Simulation summary

K4PdP2S8 [P-1], Te substituting for S (site 4 of 4), 1 in 16 by DFT (PBEsol) → energy of substitution 0.85 eV
SnSb<sub>2</sub>Te<sub>4</sub> [R-3m], Ir dopant on a Sb site, site fraction 1/8 by DFT (r2SCAN) (remark: doubtful: it includes the strain energy of another functional's geometry) → energy of substitution 0.45 eV
GaIn<sub>7</sub>As<sub>6</sub>Sb<sub>2</sub> [Pm], Hg dopant on an In site (site 6 of 7), site fraction 1/14 by hybrid DFT (HSE06) → energy of substitution 1.34 eV
AuSrSi [P-3m1], Ba dopant on a Sr site, site fraction 1/18 by r2SCAN+SOC → energy of substitution 0.25 eV
AgAuAl2O4 [P-6m2], Cd substituting for Al, 1 in 8 by MACE-MPA-0 (machine-learned potential) → energy of substitution 6.50 eV
Mg2PN3 [Cmc21], Co substituting for Mg, 1 in 12 by r2SCAN+rVV10 → energy of substitution 2.81 eV
TaTl<sub>3</sub>S<sub>4</sub> [I-43m], Pb dopant on a Tl site, site fraction 1/12 by hybrid DFT (HSE06) (remark: doubtful: it includes the strain energy of another functional's geometry) → energy of substitution 1.54 eV
Sn<sub>3</sub>AuBa<sub>2</sub> [Fmmm], Pd dopant on an Au site, site fraction 1/4 by N12 (remark: doubtful: it includes the strain energy of another functional's geometry) → energy of substitution -0.21 eV
AlCu<sub>4</sub>Ca<sub>2</sub>Ge<sub>3</sub> [C222], Au dopant on a Cu site (site 3 of 3), site fraction 1/12 by DFT (r2SCAN) → energy of substitution -0.53 eV
Au<sub>4</sub>MgBa<sub>2</sub>Si<sub>3</sub> [P-4m2], As dopant on a Si site (4-fold site), site fraction 1/12 by DFT (PBEsol) → energy of substitution -0.44 eV
chalcopyrite-type SnZnSb<sub>2</sub>, Si dopant on a Sn site, site fraction 1/8 by DFT (r2SCAN) → energy of substitution 0.47 eV
CaAu2In [Fm-3m], Cd substituting for Au, 1 in 16 by hybrid DFT (HSE06) → energy of substitution 0.55 eV